{"formula": "high-pressure clinoenstatite (MgSiO3)", "case": "Si-on-Mg antisite defect (Si_Mg), at (0, 0.1, 0.25) on a 4e lattice site", "xc": "HSE06", "remark": "further charges may be stable", "ε(2+/0) − Ev [eV]": 4.75, "Ec − ε(2+/0) [eV]": 1.89}
{"formula": "trigonal InScAg2O4", "sg": "P-3m1, no. 164", "case": "Zr-for-Sc substitution (Zr_Sc)", "xc": "DD-RSH-CAM", "ε(1+/0) − Ev [eV]": 2.87, "donor ionization energy (1+/0) [eV]": 0.05}